First-principles data

face-centered cubic gold, gold-vacancy-assisted migration of gold-site vanadium, path: the lowest for long-range travel
functional: RPBE
remark: the same calculation in PBEsol missed its lab check
pressure derivative of the migration barrier, dE_m/dP: 4.0 Å³
dE_m/dε for in-plane biaxial strain, (111) plane (ε > 0 in tension, min. over orientations): -20 meV/%
rate of change of the diffusion barrier with equibiaxial tensile strain in the (111) plane, highest value over orientations: -15 meV/%
lower limit over orientations of the slope of hopping barrier versus tensile strain, uniaxial loading along [100]: -53 meV/%
max. dE_m/dε over orientations (uniaxial stress ∥ [100], tensile ε > 0): 23 meV/%

S diffusion away from the bulk at the Al-terminated RuAl(100) surface, 1.4 S/nm², subsurface (≤ 2.15 Å deep) → surface, most stable site of each
functional: rev-vdW-DF2
remark: not checked against measurements; a host atom moved far off its site; metastable, as a structure with a displaced host atom lies over 1 eV lower; the saddle leads to a state with a displaced host atom
zero-point-exclusive overall barrier height: 0.82 eV
barrier zero-point correction ΔZPE: -0.01 eV
frequency prefactor evaluated at 300 °C: 3.8e+12 s⁻¹

2×2-reconstructed GaN(0001) surface with N adatoms and H coverage, reaction CH3(g) + H* → CH4(g) (abstraction by a radical) at a surface N adatom, surface cell area 1.05 nm²
functional: transition-state theory on rev-vdW-DF2//r2SCAN+rVV10
remark: r2SCAN+rVV10 missed its lab check on barriers; a higher saddle may lie on the way; an electron probably moves on adsorption; the barrier may be largely the molecule's release from another site; the surface has already gained unpaired spins
log k (base 10, s⁻¹) referenced to the adsorbed state, T = 700 °C: 8.6
log k (base 10, s⁻¹) referenced to the adsorbed state, T = 900 °C: 9.5
log k (base 10, s⁻¹) referenced to the adsorbed state, T = 1100 °C: 10.1

one W atom on free-standing pristine monolayer h-BN, at 4% biaxial tension, where it lands
functional: r2SCAN+rVV10
QB(W): 0.13 e
Hirshfeld spin moment of W: 5.43 Bohr magnetons
total magnetisation: 6 Bohr magnetons
shortest W-N distance: 2.58 Å
shortest W-B distance: 2.73 Å

a-InGaZnO (In:Ga:Zn = 2:1:2), In atom (bonded to 5 O; 2.64 Å from the defect) at interstitial H (charge +1; as a hydroxyl; nearest metals Zn at 2.5 Å, Zn at 2.5 Å, Zn at 2.5 Å, In at 2.6 Å and In at 2.7 Å)
functional: r2SCAN
remark: not checked against measurements; a learned potential made the glass; the structure isn't a minimum in HSE06; without the cell's charged background, about 0.2 eV higher per unit of positive charge; with the core hole its sign may differ
initial-state In 1s binding energy relative to the average for indium in the defect-free film: -0.42 eV
defect-induced initial-state shift in the In 1s binding energy of the same atom: -0.09 eV

gaseous tricarbonyl(1,3-cyclohexadiene)ruthenium (Ru(chd)(CO)3), C atom (bonded to H, 2 C and Ru; C-C 1.41 to 1.43 Å, C-Ru 2.19 Å; one of 2 alike), isolated molecular species
functional: r2SCAN ΔSCF on r2SCAN+rVV10 geometries
remark: its lab check passed, but lacked some of these elements
C 1s BE (vs. E_vac, one-point calibration to experiment): 290.91 eV
C 1s XPS peak shift in binding energy, referenced to C with 4 bonded H neighbours in CH₄ vapour: 0.06 eV
C 1s initial-state shift vs. C bound to 4 H in CH₄(g): 1.75 eV
final-state contribution to the C 1s core-level shift relative to C bonded to 4 H in gas-phase CH₄: -1.69 eV

isolated neutral Fe–Sr diatomic system, lowest electronic state obtained, classical binary collision, repulsive part of the potential only, energy in the centre-of-mass frame
functional: scalar-relativistic LDA
remark: not checked against measurements
momentum-transfer cross section at 100 eV: 3.61 Å²
momentum-transfer cross section at 300 eV: 2.34 Å²
momentum-transfer cross section at 1000 eV: 1.32 Å²
momentum-transfer cross section at 3000 eV: 0.674 Å²

F on O's site in a stack of monoclinic HfO2(001) between TiN(111) electrodes, 2.2 Å from the electrode's outer plane at interface 1, at a site bonded to 2 Hf + 1 Ti, 6.3×10¹³ per cm²
functional: r2SCAN
remark: one site in one model
electrons donated by the defect to the electrode (Bader): 0.19
shortest bond distance from the F atom, to a neighboring Hf: 2.1 Å
Bader charge on F: -0.84 e

clean (110) facet of W, (cyclopentadienyl)tris(dimethylamido)hafnium adsorbed on a full inhibitor layer of ethanethiol (bound by EtSH → C2H5S* + ½ H2; 6.1 per nm²), less one molecule per cell,, 1.48 nm² surface unit cell, gas-phase pressure of 10 Pa
functional: transition-state theory on rev-vdW-DF2//r2SCAN+rVV10
remark: not checked against measurements; with estimated vibrations
log10 θ_mol,eq (fractional, non-reactive) at 250 °C: -12.9

gas-phase reaction AuMe3(C2H4) → AuMe3 + C2H4
functional: ωB97M(2)//PBE0-D3(BJ)
remark: this method missed its lab check
bond dissociation enthalpy, ΔH_298: 86.3 kJ mol⁻¹

reaction Ru(CH2CHCHCH2)(PhEt)(g) + 2 (CH3)3CNH2(g) → Ru(s) + 9 C2H4(g) + 2 HCN(g), PhEt: ethylbenzene
functional: ωB97M-V with measured sublimation enthalpies
remark: this method missed its lab check
reaction enthalpy ΔH at T = 298 K: 7.96 eV

LiCu₂Ge in Fm3̄m, J ∥ [110] on (001), single crystal, Fuchs-Sondheimer-type diffuse surfaces with p = 0
functional: r2SCAN + a Boltzmann size-effect model
remark: not checked against measurements; its bulk resistivity comes from a calculation that missed its lab check
electrical resistivity as a 5 nm thin film at 295 K: 17.3 μΩ cm
electrical resistivity as a 10 nm thin film at 295 K: 12.7 μΩ cm
electrical resistivity as a 20 nm thin film at 295 K: 9.92 μΩ cm